Simulation summary

compound, symmetry, functional, elastic modulus c11 [GPa], elastic modulus c12 [GPa], elastic modulus c13 [GPa], elastic modulus c22 [GPa], elastic modulus c23 [GPa], elastic modulus c33 [GPa]
K2NaInSb2, Cmce, r²SCAN+rVV10, 45.1, 13.8, 11.7, 37.3, 14.2, 44.1